Simulation summary

We ran HSE06 on r2SCAN geometries on an O atom (bonded to 1 In and 2 Ga at 1.82 to 2.21 Å) (the highest in coupling of 3 such) in amorphous oxide of In and Ga in the atomic ratio 1:5 (pristine structure from quench run 6) (remark: such values missed their lab check; a learned potential made the glass) and found that its ¹⁷O C_Q is 6.24 MHz.
We ran LAK on r2SCAN geometries on an O atom (bonded to 3 In and 1 Zn; 3.62 Å from the defect) at interstitial H (charge +1; as a hydroxyl; nearest metals In at 2.6 Å, In at 2.7 Å, In at 2.8 Å, In at 2.9 Å and In at 3.0 Å) in amorphous In-Zn oxide (In:Zn = 2:1) (remark: such values missed their lab check; a learned potential made the glass) and found that its ¹⁷O C_Q is 3.20 MHz.
We ran LAK on r2SCAN geometries on an O atom (bonded to 2 Ga and 1 Zn; 2.75 Å from the defect) at an O vacancy holding one H (charge -1; as H on metal; the missing O was bonded to 1 Ga and 3 Zn; nearest metals Zn at 1.8 Å, Zn at 1.9 Å, Zn at 1.9 Å, Ga at 2.3 Å and Zn at 3.2 Å) in amorphous oxide of Ga and Zn in the atomic ratio 1:2 (remark: such values missed their lab check; a learned potential made the glass; metals trap two of the electrons, and in HSE06 such forms are almost never as stable as charge +1) and found that its ¹⁷O C_Q is 5.00 MHz.
When an O atom (bonded to 4 In; 3.86 Å from the defect) at an O vacancy (charge 0; the missing O was bonded to 4 In; nearest metals In at 1.7 Å, In at 2.2 Å, In at 2.3 Å, In at 2.6 Å and In at 3.8 Å) in In2O3 with an amorphous structure is calculated with LAK on r2SCAN geometries (remark: such values missed their lab check; a learned potential made the glass; it may ionize in a larger cell; includes a lasting rearrangement of the glass; the sign means little, as η is near 1), the ¹⁷O C_Q is 2.58 MHz.
We ran HSE06 on r2SCAN geometries on an O atom (bonded to 2 Ga and 1 Zn; 3.02 Å from the defect) at an O vacancy with one H 4.1 Å away (charge -1; as H on metal; the missing O was bonded to 2 Ga and 1 Zn; the metals nearest to the vacant site are Zn at 1.3 Å, Ga at 1.4 Å, Ga at 2.5 Å, Ga at 3.3 Å and Ga at 3.7 Å) in amorphous oxide of Ga and Zn in the atomic ratio 2:1 (remark: such values missed their lab check; a learned potential made the glass; metals trap two of the electrons; includes a lasting rearrangement of the glass) and found that its ¹⁷O C_Q is 5.81 MHz.
We ran HSE06 on r2SCAN geometries on an O atom (bonded to 3 In and 1 Zn at 2.02 to 2.30 Å) in amorphous oxide of In and Zn in the atomic ratio 5:1 (pristine structure from quench run 5) (remark: such values missed their lab check; a learned potential made the glass) and found that its ¹⁷O C_Q is -2.45 MHz.
We ran HSE06 on r2SCAN geometries on an O atom (bonded to 3 In; 3.09 Å from the defect) at an O vacancy with one H 2.6 Å away (charge -1; as H on metal; the missing O was bonded to 3 In; the metals nearest to the vacant site are In at 1.9 Å, In at 2.2 Å, In at 2.3 Å, In at 2.9 Å and Zn at 3.2 Å) in amorphous In-Ga-Zn oxide (In:Ga:Zn = 10:1:1) (remark: such values missed their lab check; a learned potential made the glass; it may ionize in a larger cell; metals trap two of the electrons, and in HSE06 such forms are almost never as stable as charge +1) and found that its ¹⁷O C_Q is 2.39 MHz.
We ran LAK on r2SCAN geometries on an O atom (bonded to 4 Ga; 2.93 Å from the defect) at an O vacancy (charge 0; the missing O was bonded to 3 Ga; nearest metals Ga at 1.2 Å, Ga at 1.7 Å, Ga at 2.6 Å, Ga at 3.1 Å and Ga at 3.1 Å) in amorphous oxide of Ga and Zn in the atomic ratio 5:1 (remark: such values missed their lab check; a learned potential made the glass; includes a lasting rearrangement of the glass) and found that its ¹⁷O C_Q is 2.37 MHz.
When an O atom (bonded to 1 In, 1 Ga and 2 Zn; to 1 Ga and 2 Zn without the defect; 2.61 Å from the defect) at two interstitial H from a split H2 (charge 0; as one H on metal and a hydroxyl; the metals nearest to either H are Zn at 1.7 Å, Zn at 1.8 Å, Zn at 2.2 Å, In at 2.6 Å and In at 2.8 Å) in non-crystalline In–Ga–Zn oxide with [In]:[Ga]:[Zn] = 2:1:3 is calculated with DFT-r2SCAN (remark: such values missed their lab check; a learned potential made the glass), the ¹⁷O C_Q is -1.92 MHz and the asymmetry parameter η of the electric field gradient tensor is 0.89.
We ran HSE06 on r2SCAN geometries on an O atom (bonded to 4 Zn; 3.04 Å from the defect) at interstitial H (charge -1; as H on metal; nearest metals Zn at 1.7 Å, Zn at 1.7 Å, Zn at 2.2 Å, Zn at 2.8 Å and Zn at 3.4 Å) in amorphous Ga-Zn oxide (Ga:Zn = 1:5) (remark: such values missed their lab check; a learned potential made the glass; usually not the lowest form at this charge) and found that its ¹⁷O C_Q is 2.19 MHz.
We ran HSE06 on r2SCAN geometries on an O atom (bonded to 2 Ga and 1 Zn; 3.44 Å from the defect) at an O vacancy with one H 3.9 Å away (charge -1; as H on metal; the missing O was bonded to 3 Ga; the metals nearest to the vacant site are Ga at 1.3 Å, Ga at 1.5 Å, Zn at 1.8 Å, Zn at 3.2 Å and Zn at 3.3 Å) in amorphous Ga-Zn oxide (Ga:Zn = 1:1) (remark: such values missed their lab check; a learned potential made the glass; metals trap two of the electrons) and found that its ¹⁷O C_Q is 4.09 MHz.
We ran LAK on r2SCAN geometries on an O atom (bonded to 2 In and 1 Ga; 3.53 Å from the defect) at interstitial H (charge -1; as H on metal; nearest metals Ga at 1.7 Å, In at 1.9 Å, Ga at 3.0 Å, In at 3.2 Å and In at 3.4 Å) in amorphous In-Ga oxide (In:Ga = 2:1) (remark: such values missed their lab check; a learned potential made the glass; the structure isn't a minimum in HSE06; usually not the lowest form at this charge) and found that its ¹⁷O C_Q is 4.25 MHz.
When an O atom (bonded to 2 In and 1 Zn; 3.61 Å from the defect) at an O vacancy holding one H (charge -1; as H on metal; the missing O was bonded to 1 In and 2 Zn; nearest metals Zn at 1.7 Å, In at 1.9 Å, Zn at 2.0 Å, Zn at 3.1 Å and Zn at 3.4 Å) in amorphous oxide of In and Zn in the atomic ratio 1:1 is calculated with HSE06 on r2SCAN geometries (remark: such values missed their lab check; a learned potential made the glass; it may ionize in a larger cell; metals trap two of the electrons, and in HSE06 such forms are almost never as stable as charge +1), the ¹⁷O C_Q is 3.93 MHz.
When an O atom (bonded to 3 In and 1 Ga; 2.96 Å from the defect) at an O vacancy (charge 0; the missing O was bonded to 4 In; nearest metals In at 1.8 Å, In at 1.9 Å, In at 2.3 Å, In at 2.8 Å and Zn at 3.8 Å) in non-crystalline In–Ga–Zn oxide with [In]:[Ga]:[Zn] = 3:1:1 is calculated with HSE06 on r2SCAN geometries (remark: such values missed their lab check; a learned potential made the glass; the structure isn't a minimum in HSE06; includes a lasting rearrangement of the glass; the sign means little, as η is near 1), the ¹⁷O C_Q is -3.18 MHz.
We ran DFT-r2SCAN on an O atom (bonded to 1 In, 1 Ga and 1 Zn at 1.81 to 2.17 Å) in non-crystalline In–Ga–Zn oxide with [In]:[Ga]:[Zn] = 1:4:1 (pristine structure from quench run 5) (remark: such values missed their lab check; a learned potential made the glass) and found that its ¹⁷O C_Q is -3.72 MHz and its asymmetry parameter η of the electric field gradient tensor is 0.79.
We ran LAK on r2SCAN geometries on an O atom (bonded to 1 In and 3 Ga; 2.52 Å from the defect) at an O vacancy holding one H (charge +1; as H on metal; the missing O was bonded to 1 In and 2 Ga; nearest metals Ga at 1.9 Å, In at 2.3 Å, Ga at 2.5 Å, Ga at 2.8 Å and Ga at 3.5 Å) in amorphous oxide of In and Ga in the atomic ratio 1:2 (remark: such values missed their lab check; a learned potential made the glass) and found that its ¹⁷O C_Q is 1.84 MHz.
We ran HSE06 on r2SCAN geometries on an O atom (neighbours Zn at 2.05 Å (which has 5 O), In at 2.13 Å (6 O), In at 2.14 Å (6 O), In at 2.28 Å (6 O); 2.55 Å from the defect) at an O vacancy holding one H (charge -1; as H on metal; the missing O was bonded to 1 In and 3 Zn; nearest metals Zn at 1.3 Å, In at 2.0 Å, Zn at 2.1 Å, Zn at 2.3 Å and Zn at 3.1 Å) in amorphous oxide of In and Zn in the atomic ratio 1:3 (remark: such values missed their lab check; a learned potential made the glass; it may ionize in a larger cell; metals trap two of the electrons, and in HSE06 such forms are almost never as stable as charge +1) and found that its ¹⁷O C_Q is 2.75 MHz and its asymmetry parameter η of the electric field gradient tensor is 0.54.
We ran DFT-r2SCAN on an O atom (bonded to 3 Ga; 3.15 Å from the defect) at an O vacancy holding two H (charge 0; as two H on metals; the missing O was bonded to 3 Ga; nearest metals Ga at 1.9 Å, Ga at 2.2 Å, Ga at 2.6 Å, Ga at 2.7 Å and Ga at 2.9 Å) in Ga2O3 with an amorphous structure (remark: such values missed their lab check; a learned potential made the glass) and found that its ¹⁷O C_Q is 4.89 MHz and its asymmetry parameter η of the electric field gradient tensor is 0.60.
When an O atom (bonded to 2 In and 1 Ga at 1.82 to 2.17 Å) (the higher in coupling of 2 such) in amorphous In-Ga oxide (In:Ga = 3:1) (defect-free, quenched sample 6) is calculated with DFT-r2SCAN (remark: such values missed their lab check; a learned potential made the glass), the ¹⁷O C_Q is 6.24 MHz and the asymmetry parameter η of the electric field gradient tensor is 0.03.
We ran DFT-r2SCAN on an O atom (bonded to 3 In and 1 Ga; 2.80 Å from the defect) at an O vacancy (charge 0; the missing O was bonded to 2 In and 2 Ga; nearest metals Ga at 1.3 Å, In at 1.9 Å, In at 2.2 Å, Ga at 2.6 Å and Ga at 3.6 Å) in amorphous oxide of In and Ga in the atomic ratio 1:1 (remark: such values missed their lab check; a learned potential made the glass; the sign means little, as η is near 1) and found that its ¹⁷O C_Q is 1.87 MHz and its asymmetry parameter η of the electric field gradient tensor is 0.99.
When an O atom (bonded to 1 In and 2 Zn; 3.17 Å from the defect) at an O vacancy (charge 0; the missing O was bonded to 2 In and 2 Ga; nearest metals Ga at 1.7 Å, In at 1.9 Å, Ga at 2.6 Å, In at 2.7 Å and Ga at 3.6 Å) in non-crystalline In–Ga–Zn oxide with [In]:[Ga]:[Zn] = 2:3:1 is calculated with DFT-r2SCAN (remark: such values missed their lab check; a learned potential made the glass), the ¹⁷O C_Q is -5.28 MHz and the asymmetry parameter η of the electric field gradient tensor is 0.87.
When an O atom (bonded to 4 Zn; 3.06 Å from the defect) at an O vacancy with one H 4.0 Å away (charge -1; as H on metal; the missing O was bonded to 4 Zn; the metals nearest to the vacant site are In at 1.9 Å, Zn at 2.0 Å, Zn at 2.0 Å, Zn at 2.0 Å and In at 3.2 Å) in amorphous In-Zn oxide (In:Zn = 1:5) is calculated with HSE06 on r2SCAN geometries (remark: such values missed their lab check; a learned potential made the glass; it may ionize in a larger cell; metals trap two of the electrons, and in HSE06 such forms are almost never as stable as charge +1), the ¹⁷O C_Q is -2.98 MHz.
We ran DFT-r2SCAN on an O atom (bonded to 4 Zn; 3.53 Å from the defect) at interstitial H (charge -1; as a hydroxyl; nearest metals Zn at 2.3 Å, Zn at 2.5 Å, Zn at 2.5 Å, Zn at 2.6 Å and Ga at 2.9 Å) in non-crystalline In–Ga–Zn oxide with [In]:[Ga]:[Zn] = 1:1:4 (remark: such values missed their lab check; a learned potential made the glass; it may ionize in a larger cell; metals trap two of the electrons, and in HSE06 such forms are almost never as stable as charge +1; includes a lasting rearrangement of the glass; the sign means little, as η is near 1) and found that its ¹⁷O C_Q is -1.87 MHz and its asymmetry parameter η of the electric field gradient tensor is 0.98.
When an O atom (bonded to 3 In and 1 Zn; to 4 In and 1 Zn without the defect; 3.03 Å from the defect) at an O vacancy with one H 3.5 Å away (charge -1; as H on metal; the missing O was bonded to 1 In and 3 Zn; the metals nearest to the vacant site are In at 1.6 Å, In at 1.8 Å, Zn at 2.0 Å, Zn at 3.6 Å and In at 3.9 Å) in non-crystalline InGaZnO4 formed by cooling at 270 kelvin per picosecond is calculated with LAK on r2SCAN geometries (remark: such values missed their lab check; a learned potential made the glass; metals trap two of the electrons, and in HSE06 such forms are almost never as stable as charge +1; includes a lasting rearrangement of the glass), the ¹⁷O C_Q is 3.68 MHz.
When an O atom (bonded to 2 In and 1 Ga; 3.14 Å from the defect) at interstitial H (charge -1; as a hydroxyl; nearest metals Ga at 2.6 Å, In at 2.7 Å, In at 2.8 Å, In at 3.0 Å and In at 3.4 Å) in amorphous In-Ga-Zn oxide (In:Ga:Zn = 3:2:1) is calculated with HSE06 on r2SCAN geometries (remark: such values missed their lab check; a learned potential made the glass; it may ionize in a larger cell; metals trap two of the electrons, and in HSE06 such forms are almost never as stable as charge +1), the ¹⁷O C_Q is 6.36 MHz.
When an O atom (bonded to 3 In and 1 Zn; 3.87 Å from the defect) at interstitial H (charge -1; as H on metal; nearest metals In at 1.8 Å, In at 3.1 Å, In at 3.4 Å, In at 3.5 Å and In at 3.5 Å) in non-crystalline In–Ga–Zn oxide with [In]:[Ga]:[Zn] = 4:1:1 is calculated with HSE06 on r2SCAN geometries (remark: such values missed their lab check; a learned potential made the glass; usually not the lowest form at this charge; the sign means little, as η is near 1), the ¹⁷O C_Q is -1.95 MHz.
When an O atom (bonded to 2 In and 2 Zn; 3.70 Å from the defect) at interstitial H (charge +1; as a hydroxyl; nearest metals In at 2.6 Å, In at 2.6 Å, In at 2.7 Å, In at 2.7 Å and In at 2.8 Å) in non-crystalline In–Ga–Zn oxide with [In]:[Ga]:[Zn] = 5:1:3 is calculated with LAK on r2SCAN geometries (remark: such values missed their lab check; a learned potential made the glass), the ¹⁷O C_Q is 2.86 MHz.
When an O atom (bonded to 3 Ga; 3.63 Å from the defect) at interstitial H (charge -1; as a hydroxyl; nearest metals Ga at 2.4 Å, Zn at 2.5 Å, In at 2.6 Å, Zn at 2.8 Å and Zn at 2.8 Å) in non-crystalline In–Ga–Zn oxide with [In]:[Ga]:[Zn] = 1:3:2 is calculated with HSE06 on r2SCAN geometries (remark: such values missed their lab check; a learned potential made the glass; metals trap two of the electrons, and in HSE06 such forms are almost never as stable as charge +1), the ¹⁷O C_Q is 4.75 MHz.
We ran LAK on r2SCAN geometries on an O atom (bonded to 1 In and 2 Ga; 3.02 Å from the defect) at an O vacancy holding one H (charge -1; as H on metal; the missing O was bonded to 2 Ga and 1 Zn; nearest metals Ga at 1.4 Å, Ga at 2.1 Å, Zn at 2.6 Å, Ga at 2.9 Å and Ga at 3.1 Å) in non-crystalline In–Ga–Zn oxide with [In]:[Ga]:[Zn] = 1:2:1 (remark: such values missed their lab check; a learned potential made the glass; it may ionize in a larger cell; metals trap two of the electrons, and in HSE06 such forms are almost never as stable as charge +1) and found that its ¹⁷O C_Q is 3.51 MHz.
We ran LAK on r2SCAN geometries on an O atom (bonded to 1 In and 3 Zn; 3.63 Å from the defect) at interstitial H (charge +1; as a hydroxyl; nearest metals Zn at 2.5 Å, In at 2.6 Å, In at 2.7 Å, Zn at 2.9 Å and In at 3.1 Å) in non-crystalline In–Ga–Zn oxide with [In]:[Ga]:[Zn] = 2:1:2 (remark: such values missed their lab check; a learned potential made the glass) and found that its ¹⁷O C_Q is -3.33 MHz.
When an O atom (bonded to 1 In and 2 Ga; 2.87 Å from the defect) at interstitial H (charge +1; as a hydroxyl; nearest metals In at 2.7 Å, In at 2.8 Å, Zn at 2.9 Å, Zn at 2.9 Å and Ga at 3.1 Å) in non-crystalline In–Ga–Zn oxide with [In]:[Ga]:[Zn] = 1:1:2 is calculated with HSE06 on r2SCAN geometries (remark: such values missed their lab check; a learned potential made the glass), the ¹⁷O C_Q is 6.43 MHz.